At the transition-state theory on optB88-vdW//r2SCAN+rVV10 level, HfCl4 adsorbed on a full inhibitor layer of pyridine (bound by pyridine → C5H4N* + H*; 3.8 per nm²), less one molecule per cell, on bare C54-TiSi2(001) (1.57 nm² cell, gas at 10 Pa) (remark: not checked against measurements; the slab has a lower form; with estimated vibrations) shows a log10 of the equilibrium fractional coverage of the molecular (non-dissociated) precursor state at 250 °C, ignoring its reactions of -4.7.

According to transition-state theory on optB88-vdW//r2SCAN+rVV10, HfCl4 adsorbed on a full inhibitor layer of ethanethiol (bound by EtSH → C2H5S* + ½ H2; 6.1 per nm²) on bare W(110) (1.48 nm² cell, gas at 10 Pa) (remark: not checked against measurements; with estimated vibrations) has a log10 of the equilibrium fractional coverage of the molecular (non-dissociated) precursor state at 250 °C, ignoring its reactions of -9.6.

At the transition-state theory on ωB97M-V//r2SCAN+rVV10 level, (1,3-cyclohexadiene)(p-cymene)ruthenium adsorbed on amorphous Si3N4 with surface densities of 4.3 NH2 and 4.3 NH per nm² (1.16 nm² slab cell, gas phase at 10 Pa) (remark: not checked against measurements; one patch of a glass that a learned potential made; the slab has a lower form) shows a log10 of the equilibrium fractional coverage of the molecular (non-dissociated) precursor state at 250 °C, ignoring its reactions of -4.0.

At the transition-state theory on rev-vdW-DF2//r2SCAN+rVV10 level, tricarbonyl(trimethylenemethane)ruthenium adsorbed on a full inhibitor layer of butanethiol (bound by BuSH → C4H9S* + ½ H2; 6.1 per nm²), less one molecule per cell, on pristine Cu(111) (1.48 nm² slab cell, gas phase at 10 Pa) (remark: not checked against measurements; with estimated vibrations) shows a log10 of the equilibrium fractional coverage of the molecular (non-dissociated) precursor state at 250 °C, ignoring its reactions of -9.8.

At the transition-state theory on optB88-vdW//r2SCAN+rVV10 level, MoOCl4 adsorbed on OH-functionalized 4H-SiC(0001) with one group on each top-layer Si atom (0.98 nm² slab cell, gas phase at 10 Pa) (remark: not checked against measurements; an electron probably moves on adsorption; on the hexagonally stacked one of this polytype's two terraces) shows a log10 of the equilibrium fractional coverage of the molecular (non-dissociated) precursor state at 250 °C, ignoring its reactions of -7.0.

At the transition-state theory on r2SCAN+rVV10 level, HfCl4 adsorbed on a full inhibitor layer of CF3COOH (bound by CF3COOH + OH* → C2O2F3* + H2O; 3.4 per nm²), less one molecule per cell, on non-crystalline SiO2 with 4.1 surface OH groups per square nanometer (1.45 nm² slab cell, gas phase at 10 Pa) (remark: not checked against measurements; one patch of a glass that a learned potential made; the slab has a lower form; with estimated vibrations) shows a log10 of the equilibrium fractional coverage of the molecular (non-dissociated) precursor state at 250 °C, ignoring its reactions of -4.4.

According to transition-state theory on HSE06-D3(BJ)//r2SCAN+rVV10, Mo(CO)6 adsorbed on a full inhibitor layer of bis(dimethylamino)dimethylsilane (bound by SiMe2(NMe2)2 + H* → SiC4H12N* + C2H7N; 1.8 per nm²), less one molecule per cell, on non-crystalline Al2O3 with 7.2 surface OH groups per square nanometer (1.11 nm² slab cell, gas phase at 10 Pa) (remark: not checked against measurements; one patch of a glass that a learned potential made; the slab has a lower form; with estimated vibrations) has a log10 of the equilibrium fractional coverage of the molecular (non-dissociated) precursor state at 250 °C, ignoring its reactions of -5.0.

At the transition-state theory on optB88-vdW//r2SCAN+rVV10 level, (1-ethyl-1,4-cyclohexadiene)(ethylbenzene)ruthenium adsorbed on Cu2O(100) surface bearing 5.6 bridging OH groups per nm², representing the native oxide of copper (1.43 nm² slab cell, gas phase at 10 Pa) (remark: not checked against measurements; crowded by its periodic images) shows a log10 of the equilibrium fractional coverage of the molecular (non-dissociated) precursor state at 250 °C, ignoring its reactions of -3.6.

According to transition-state theory on rev-vdW-DF2//r2SCAN+rVV10, HfCl4 adsorbed on a full inhibitor layer of acetic acid (bound by AcOH → C2H3O2* + ½ H2; 7.6 per nm²), less one molecule per cell, on bare Ru(0001) (1.57 nm² cell, gas at 10 Pa) (remark: not checked against measurements; the inhibitors move aside, over an unknown barrier; with estimated vibrations) has a log10 of the equilibrium fractional coverage of the molecular (non-dissociated) precursor state at 250 °C, ignoring its reactions of -6.2.

According to transition-state theory on r2SCAN+rVV10, MoCl5 adsorbed on a full inhibitor layer of HCOOH (bound by HCOOH → CHO2* + ½ H2; 5.6 per nm²) on clean (100)-oriented TiN surface (1.78 nm² slab cell, gas phase at 10 Pa) (remark: not checked against measurements; each molecule is taken to wait as the bound ion; the adsorbed precursor is ionized, so this holds only at about one per cell; with estimated vibrations) has a log10 of the equilibrium fractional coverage of the molecular (non-dissociated) precursor state at 400 °C, ignoring its reactions of -2.1.

At the transition-state theory on rev-vdW-DF2//r2SCAN+rVV10 level, tetrakis(dimethylamido)hafnium adsorbed on a full inhibitor layer of CF3COOH (bound by CF3COOH + OH* → C2O2F3* + H2O; 4.2 per nm²), less one molecule per cell, on amorphous HfO2 with 6.7 OH per nm² (1.19 nm² cell, gas at 10 Pa) (remark: not checked against measurements; one patch of a glass that a learned potential made; with estimated vibrations) shows a log10 of the equilibrium fractional coverage of the molecular (non-dissociated) precursor state at 250 °C, ignoring its reactions of -9.2.

At the transition-state theory on rev-vdW-DF2//r2SCAN+rVV10 level, tricarbonyl(trimethylenemethane)ruthenium adsorbed on a full inhibitor layer of (dimethylamino)trimethylsilane (bound by SiMe3(NMe2) → SiC5H14N* + ½ H2; 2.0 per nm²), less one molecule per cell, on bare Co(0001) (1.47 nm² cell, gas at 10 Pa) (remark: not checked against measurements; with estimated vibrations) shows a log10 of the equilibrium fractional coverage of the molecular (non-dissociated) precursor state at 250 °C, ignoring its reactions of 0.0.

At the transition-state theory on rev-vdW-DF2//r2SCAN+rVV10 level, tricarbonyl(2,3-dimethylbutadiene)ruthenium adsorbed on amorphous WO3 with an OH density of 4.1 nm⁻², as a model of native W oxide (1.46 nm² slab cell, gas phase at 10 Pa) (remark: not checked against measurements; one patch of a glass that a learned potential made) shows a log10 of the equilibrium fractional coverage of the molecular (non-dissociated) precursor state at 250 °C, ignoring its reactions of -8.5.

According to transition-state theory on HSE06-D3(BJ)//r2SCAN+rVV10, tricarbonyl(trimethylenemethane)ruthenium adsorbed on a full inhibitor layer of acetic acid (bound by AcOH + OH* → C2H3O2* + H2O; 4.5 per nm²), less one molecule per cell, on hydroxylated monoclinic ZrO2(-111), with 4.5 bridging OH per nm² (1.33 nm² cell, gas at 10 Pa) (remark: not checked against measurements; with estimated vibrations) has a log10 of the equilibrium fractional coverage of the molecular (non-dissociated) precursor state at 250 °C, ignoring its reactions of -4.8.

At the transition-state theory on optB88-vdW//r2SCAN+rVV10 level, MoO2Cl2 adsorbed on a full inhibitor layer of methanesulfonic acid (bound by MeSO3H → CH3SO3* + ½ H2; 5.9 per nm²) on bare Mo(110) (1.54 nm² cell, gas at 10 Pa) (remark: not checked against measurements; with estimated vibrations) shows a log10 of the equilibrium fractional coverage of the molecular (non-dissociated) precursor state at 400 °C, ignoring its reactions of -7.7.

According to transition-state theory on optB88-vdW//r2SCAN+rVV10, bis(2,4-dimethylpentadienyl)ruthenium adsorbed on (3 NH2 + 1 NH3) per 4 top Al atoms on AlN(0001) (1.00 nm² slab cell, gas phase at 10 Pa) (remark: not checked against measurements; the polar slab has an unscreened field) has a log10 of the equilibrium fractional coverage of the molecular (non-dissociated) precursor state at 250 °C, ignoring its reactions of -5.9.

At the transition-state theory on optB88-vdW//r2SCAN+rVV10 level, MoO2Cl2 adsorbed on a full inhibitor layer of trimethoxy(propyl)silane (bound by Si(nPr)(OMe)3 → SiC6H15O3* + ½ H2; 1.8 per nm²) on pristine Pt(111) (1.67 nm² slab cell, gas phase at 10 Pa) (remark: not checked against measurements; with estimated vibrations) shows a log10 of the equilibrium fractional coverage of the molecular (non-dissociated) precursor state at 400 °C, ignoring its reactions of -8.7.

At the transition-state theory on rev-vdW-DF2//r2SCAN+rVV10 level, (cyclopentadienyl)tris(dimethylamido)hafnium adsorbed on native oxide of molybdenum, modeled as amorphous MoO3 with 4.1 OH per nm² (1.46 nm² slab cell, gas phase at 10 Pa) (remark: not checked against measurements; an electron probably moves on adsorption; one patch of a glass that a learned potential made) shows a log10 of the equilibrium fractional coverage of the molecular (non-dissociated) precursor state at 250 °C, ignoring its reactions of -7.4.

At the transition-state theory on r2SCAN+rVV10 level, H2 adsorbed on a full inhibitor layer of acetic acid (bound by AcOH + OH* → C2H3O2* + H2O; 5.7 per nm²) on wurtzite CoO(0001) with 5.7 bridging OH per nm² (a model of cobalt's native oxide) (1.40 nm² cell, gas at 10 Pa) (remark: this method missed its lab check on layers' densities and losses) shows a log10 of the equilibrium fractional coverage of the molecular (non-dissociated) precursor state at 250 °C, ignoring its reactions of -8.5.